DFT results

Within PBEsol, TaNbN2 (P-6m2) (remark: without LO-TO splitting) is found to have a highest optical phonon frequency at Γ of 618 cm^-1. Within PBEsol, ilmenite-type ZnSnO3 (R-3) (+1% biaxial strain in the (0001) plane) is found to have a lattice strain perpendicular to the (0001) planes of -0.925 %. HgCa$_{2}$Sb (#225) (+3% (111) biaxial strain, out-of-plane dimension fixed) was studied in LDA (remark: doubtful), where its E(ε) − E(0) equals 14.43 meV atom⁻¹. S (sulfur) (#154) was studied in rev-vdW-DF2, where its electron band mass equals 0.58 mₑ. wurtzite magnesium telluride (#186) (-4.5% (0001) biaxial strain, out-of-plane dimension fixed) was studied in MACE-MPA-0+D3(BJ) (machine-learned potential), where its E(ε) − E(0) equals 47.11 meV atom⁻¹ and its average in-plane stress (tensile positive) equals -5.615 GPa. ordered CuCd$_{0.5}$Zn$_{0.5}$O$_{2}$ (#123) was studied in r2SCAN, where its ΔE$_{f}$ equals -0.86 eV per atom. TiSiC$_{2}$ (#186) was studied in PBE, where its lowest zone-centre optic mode frequency (negative when imaginary) equals 101.7 cm^-1. PdPtSi$_{2}$ (#31) ((001)-plane biaxial strain: -1%) was studied in LDA, where its largest Pd–ligand distance in the first coordination shell equals 2.885 Å and its lattice strain perpendicular to the (001) planes equals 1.039 %.